Compound & System & Method & Remark & Result \\
\hline
Ge (Fd-3m) with Be on 3.12% of the Ge sites (1.4×10²¹ cm⁻³) & periodic array of neutral dopants, at the undoped r2SCAN lattice, no spin-orbit coupling, conduction band edge taken at L & LAK on r²SCAN geometries & not checked against measurements & energy of the zone-centre electron valley measured from the conduction-band edge, without doping 0.032 eV; doping shift ΔE$_Γ$ − ΔE$_c$ of the CB valley at Γ relative to the band edge 0.070 eV; position of the conduction band's Δ minimum (k = 0.81 ΓX) with respect to E$_c$ before doping 0.301 eV; doping-induced shift of the conduction band valley at 0.81 of the way from Γ to X relative to the band edge -0.035 eV \\
GaAlAs$_2$ (space group P-4m2) with 6.25% of the As atoms replaced by Te (1.4×10²¹ cm⁻³) & ordered alloy, periodic array of neutral dopants, at the undoped r2SCAN lattice, no spin-orbit coupling & HSE06 on r²SCAN geometries & not checked against measurements & energy of the zone-centre electron valley measured from the conduction-band edge, without doping 0.049 eV; conduction valley energy at k = 0.94·M (from Γ) relative to the CBM in the undoped host 0.254 eV; change on doping in the energy of the conduction valley at 0.94 of the way from Γ to M relative to the band edge -0.052 eV \\
Ge (Fd-3m) with Mg on 3.12% of the Ge sites (1.4×10²¹ cm⁻³) & periodic array of neutral dopants, at the undoped r2SCAN lattice, no spin-orbit coupling, conduction band edge taken at L & r²SCAN & not checked against measurements & energy of the zone-centre electron valley measured from the conduction-band edge, without doping -0.062 eV; doping shift ΔE$_Γ$ − ΔE$_c$ of the CB valley at Γ relative to the band edge 0.040 eV; position of the conduction band's Δ minimum (k = 0.81 ΓX) with respect to E$_c$ before doping 0.346 eV; doping-induced shift of the conduction band valley at 0.81 of the way from Γ to X relative to the band edge -0.009 eV \\
GaAlAs2 (P-4m2) with Mg on 6.25% of the Ga sites (6.8×10²⁰ cm⁻³) & ordered alloy, periodic array of neutral dopants, at the undoped r2SCAN lattice, no spin-orbit coupling & r²SCAN & not checked against measurements & energy of the zone-centre electron valley measured from the conduction-band edge, without doping 0.074 eV; doping shift ΔE$_Γ$ − ΔE$_c$ of the CB valley at Γ relative to the band edge 0.043 eV; conduction valley energy at k = 0.94·M (from Γ) relative to the CBM in the undoped host 0.304 eV; change on doping in the energy of the conduction valley at 0.94 of the way from Γ to M relative to the band edge -0.004 eV \\